Simulation summary

clean β-Si3N4(0001) surface, band of the rock of CH3 bonded to C (mixed with the rock of CH3 bonded to N; rock of CH2 bonded to C and N; the highest in wavenumber of 3 such; 2 modes per cell) at the reacting site after the step Hf(NEtMe)4 → Hf(NEtMe)3* + NEtMe*, 1.5 nm² per periodic cell by r²SCAN+rVV10 (remark: not checked against measurements; the product may have lower forms) => infrared intensity (per cell, field normal to the surface) 6.3 km/mol
α-cristobalite SiO2(101) with a single-silanol density of 4.9 nm⁻², band of the O-H stretch of hydrogen-bonded OH bonded to Si (one mode per cell) at the reacting site before the step B-O-H* + Hf(NMe2)4 → B-O-Hf(NMe2)3* + HNMe2 (earlier: BCl3 binds at O-H and loses Cl as HCl, then H2O replaces the grafted group's Cl with OH, releasing HCl (twice)), 1.6 nm² per periodic cell by rev-vdW-DF2 (remark: not checked against measurements) => infrared intensity (per cell, field normal to the surface) 52 km/mol
hydroxylated α-Al2O3(0001) (15.3 bridging OH/nm²), band of the Si-O stretch of O bonded to two Al and Si (mixed with the bend of OH bonded to two Al; skeletal bend at Si bonded to three C and O; one mode per cell) at the reacting site before the step O-SiMe3* + AlMe3 → O-AlMe2* + SiMe4 (earlier: SiMe3(NMe2) binds at O-H and loses NMe2 as HNMe2), 1.4 nm² per periodic cell by rev-vdW-DF2 (remark: not checked against measurements) => infrared intensity (per cell, field normal to the surface) 74 km/mol
clean Ir(111) surface, band of the antisymmetric deformation of CH3 bonded to C (mixed with the bend of CH bonded to two C and Pt; one mode per cell) at the reacting site after the step Pt(MeCp)Me3 → Pt(MeCp)Me2* + Me*, 1.0 nm² per periodic cell by r²SCAN+rVV10 (remark: not checked against measurements; other bonds also changed, which the equation doesn't show; the product may have lower forms) => infrared intensity (per cell, field normal to the surface) 0.0 km/mol
amorphous InGaZnO4 surface model (OH coverage = 6.9 nm⁻²), band of the bend of OH bonded to two Zn (the higher in wavenumber of 2 such; one mode per cell) at the reacting site after the step O-H* + O-AlMe2* → (O)2AlMe* + CH4 (earlier: AlMe3 monomer binds at O-H and loses Me as CH4), 1.2 nm² per periodic cell by r²SCAN+rVV10 (remark: not checked against measurements; one small patch, and a learned potential made the glass; noisy force constants; the product may have lower forms) => infrared intensity (per cell, field normal to the surface) 2.5 km/mol
clean Cu(111) surface, band of the symmetric N-C stretch of CH3 bonded to N (one mode per cell) at the reacting site after the step SiMe3(NMe2) → SiMe3* + NMe2*, 0.9 nm² per periodic cell by PBEsol (remark: not checked against measurements; the product may have lower forms) => infrared intensity (per cell, field normal to the surface) 7.9 km/mol
clean Ru(0001) surface, band of the N-C stretch of CH3 bonded to N (mixed with the N-C stretch of CH2 bonded to N and Ru; one mode per cell) at the reacting site after the step NMe2* → MeN=CH2* + H* (earlier: NMe2 is adsorbed alone), 1.0 nm² per periodic cell by PBEsol (remark: not checked against measurements; the product may have lower forms) => infrared intensity (per cell, field normal to the surface) 2.8 km/mol
clean Mo(110) surface, band of the rock of CH3 bonded to C (mixed with the C-C stretch of CH3 bonded to C; the 3rd highest in wavenumber of 3 such; 2 modes per cell) at the reacting site after the step AlMe2(OiPr) → AlMe(OiPr)* + Me*, 1.1 nm² per periodic cell by r²SCAN+rVV10 (remark: not checked against measurements; the product may have lower forms) => infrared intensity (per cell, field normal to the surface) 3.0 km/mol